NbOI$_2$-type phase of monolayer NbOI$_2$, relaxed from a polar start by r²SCAN+rVV10 (remark: not checked against measurements) -> thickness between the outermost atomic planes 4.60 Å, in-plane 2D polarization 113 pC/m, Z$_{eff}$ per metal atom over its polar displacement 9.6 e